Computed values

Compound, Symmetry, System, Theory, Result
CsTl3Te4, P4/mcc, no spin, r2SCAN+rVV10, shear modulus 12.5 GPa; Young's modulus 31.6 GPa
MnAs2O6, C2/c, -, r2SCAN+U, formation energy -1.59 eV/atom